DFT results

HSE06@PBE predicts that a (11-20)-oriented InAlSb$_{2}$ surface (R3m, #160) (film thickness 6.8 Å) has a computed lowest direct band-gap energy E$_{dir}$ of 0.881 eV.
GGA-PBEsol predicts that a (10-10)-oriented 3R-CuInO$_{2}$ surface (film thickness 5.7 Å) has a surface energy γ of 1.33 J m⁻².
r²SCAN gives a (100)-oriented SrCu$_{2}$O$_{3}$ surface (Pmmn, #59) (film thickness 8.0 Å) a surface energy γ of 0.96 J m⁻².
PET-MAD-S 1.6+D3(BJ) (machine-learned potential) predicts that TaNbAsP (Pc) has a bulk modulus of 171 GPa.
GGA-PBEsol predicts that As substituting for Ge in A15 V3Ge (Pm-3n) (12.5% As) (remark: doubtful) has a mean density of states in a window of roughly ±0.4 eV centred on E$_{F}$ of 1.083 states/eV per atom.
HSEsol gives a sheet of Pt4SeS5Te2 (remark: doubtful: it includes the strain energy of another functional's geometry) an alloy formation energy referenced to the corresponding Pt$_{2}$Se$_{3}$Te and Pt$_{2}$S$_{3}$Te sheets of 5.691 meV atom⁻¹.
r²SCAN+rVV10 predicts that a (100)-oriented Ni$_{2}$Cu$_{5}$ surface (C2/m, #12) (film thickness 8.2 Å) (remark: doubtful: it includes the strain energy of another functional's geometry) has a surface energy γ of 2.27 J m⁻².
DFT-LDA predicts that a two-dimensional (2D) nanosheet of Ge$_{4}$TeSe$_{3}$ has an E$_{f}$ of -0.05 eV/atom.
PET-OMAD-S (machine-learned potential) gives a (11-20)-oriented HfZr$_{3}$N$_{4}$ surface (P-6m2, #187) (film thickness 7.9 Å) a surface energy γ of 2.54 J m⁻².
r²SCAN gives the (010) surface of TaW (Cmme) (11.5 Å film) a WF of 4.93 eV.
PET-OMat-S (machine-learned potential) gives Mg substituting for In in AuAgIn (F-43m) (1 in 8) a substitution energy E$_{sub}$ of -0.27 eV.
DFT-LDA gives a (010)-oriented WMoSi$_{4}$ surface (Pmmn, #59) (film thickness 15.7 Å) a WF of 4.65 eV.
rVV10 gives a neutral vacancy on the antimony sublattice in ScGe$_{2}$SbTe$_{5}$ (P3m1, #156) (supercell size: 36 atoms, reference: pure elements) an E$_{f}$ of 1.11 eV.
GGA-PBE predicts that Li substituting for Au in AuCu3Sn4 (C2/m) (1 in 4) has a substitution energy E$_{sub}$ of 0.18 eV.
DFT-LDA predicts that MgMn$_{6}$AlGa$_{2}$As$_{3}$ (P-6m2, #187) (remark: doubtful: it includes the strain energy of another functional's geometry) has an E$_{f}$ of -0.10 eV/atom.
GGA-PBE predicts that a neutral vacancy on the thallium sublattice in TlAlPAs (P3m1, #156) (supercell size: 36 atoms, reference: pure elements) (remark: doubtful: it includes the strain energy of another functional's geometry) has an E$_{f}$ of 0.39 eV.
PBE+D3(BJ) predicts that a neutral S vacancy (site 1 of 7) in NbW3S7Se (Pm) (24-atom cell, from the pure elements) has an E$_{f}$ of 3.38 eV.
PET-OMat-S (machine-learned potential) gives CoAuCu$_{2}$Sn$_{4}$ (P3m1, #156) a bulk modulus of 84 GPa.
HSE03 gives a (110)-oriented Rb$_{2}$KScH$_{6}$ surface (Fm-3m, #225) (film thickness 13.0 Å) a computed lowest direct band-gap energy E$_{dir}$ of 3.805 eV.
rSCAN predicts that TiBr$_{3}$Cl (P2, #3) (remark: doubtful: it includes the strain energy of another functional's geometry) has a mixing energy relative to TiCl$_{4}$ and TiBr$_{4}$ in the P2/c structure of 1.233 meV atom⁻¹.
rigid-ion Morse (force field) gives B1 ZnO a G$_{Hill}$ of 114.2 GPa, a Hill-averaged Young's modulus of 285.7 GPa, an elastic stiffness constant C$_{11}$ of 326.5 GPa, an elastic stiffness constant C$_{12}$ of 123.6 GPa, an elastic stiffness constant C$_{44}$ of 123.6 GPa and a ν$_{VRH}$ of 0.251. In the lab, ZnO (P63mc) shows a shear modulus of 47 GPa. In the lab, ZnO (hexagonal, P63mc) shows a Young's modulus of 122 GPa (polycrystal, 293 K). In the lab, ZnO (wurtzite, P63mc) shows a Poisson's ratio of 0.35 (single crystal, average computed from measured stiffnesses).
GGA-PBEsol gives Mg$_{3}$Sb$_{2}$As$_{2}$P$_{2}$ (Cmm2, #35) a cell length a of 8.672 Å, a b-axis lattice constant of 8.838 Å and a c lattice constant of 6.220 Å.
PW91 gives a (111)-oriented antifluorite K$_{2}$S surface (film thickness 17.2 Å) a computed electronic band gap of 2.04 eV.
GGA-PBEsol predicts that a film with its surfaces parallel to the (10-10) planes of Ag (t ≈ 10 Å, outermost Ag atoms replaced with Au) has a mean density of states in a window of roughly ±0.2 eV centred on E$_{F}$ of 0.280 states/eV per atom.
PBE+D3(BJ) predicts that a sheet of ZrS2 (P63mc) (2 layers) has a cleavage energy of 0.40 J m⁻².
PET-OMAD-S (machine-learned potential) predicts that Si6GeCSn4 (C2) has an E$_{f}$ of 0.25 eV/atom.
GGA-PBEsol gives RuNiSi$_{2}$ (P4/mmm, #123) a cell length a of 2.908 Å and a c lattice constant of 5.519 Å.
DFT-LDA gives a (001)-oriented TiAl surface (C2/m, #12) (film thickness 4.3 Å) a mean density of states in a window of roughly ±0.2 eV centred on E$_{F}$ of 1.468 states/eV per atom.
revPBE+D3(BJ) gives a (100)-oriented Ga$_{2}$PAs surface (Pmn2$_{1}$, #31) (film thickness 7.9 Å) an electron affinity χ of 3.66 eV.
PET-OMat-S+D3(BJ) (machine-learned potential) gives a two-dimensional (2D) nanosheet of ZnTiSb$_{2}$ (R3m, #160) (3L) a cleavage energy of 0.64 J m⁻².
HSEsol gives a two-dimensional (2D) nanosheet of BiSbSe$_{3}$ (R3m, #160) (3L) a computed lowest direct band-gap energy E$_{dir}$ of 0.655 eV.
HSE06@PBE predicts that a two-dimensional (2D) nanosheet of BiSbS$_{3}$ (R3m, #160) (layer number N = 1) (remark: doubtful) has a valence band maximum below the vacuum level of 6.39 eV.